PBE0 run on rhombohedral RbAu₃Si (R3m, No. 160) (remark: doubtful) finished: calculated bandgap energy = 0.91 eV
GGA-PBEsol run on tetragonal CaPbTe₂ (P4/mmm, No. 123) finished: mh* (harmonic average over directions) = 0.121 m_e, G_VRH = 24.25 GPa, E_VRH = 61.32 GPa, elastic stiffness c11 = 75.80 GPa, elastic stiffness c12 = 43.27 GPa
GGA-PBEsol run on tetragonal Rb₂BeO₂ (I4/mmm, No. 139) finished: elastic stiffness c13 = 21.90 GPa, elastic stiffness c33 = 73.00 GPa, elastic stiffness c44 = 4.89 GPa, polycrystalline Poisson's ratio ν (Hill average) = 0.348, longitudinal wave velocity of the polycrystalline aggregate = 3.633 km s⁻¹, polycrystalline transverse sound velocity = 1.754 km s⁻¹
GGA-PBEsol run on orthorhombic Sn₃Si₇ (Imm2, No. 44) finished: formation energy = 0.12 eV atom⁻¹